r2SCAN gives CoVMn₂Mo₂ (C2/m) a Mn–neighbour distance averaged over the 6 closest atoms of 2.361 Å and a V–neighbour distance averaged over the 6 closest atoms of 2.335 Å.
PBEsol predicts that MnSbO₄ (P2/c) has a Mn–neighbour distance averaged over the 6 closest atoms of 1.985 Å.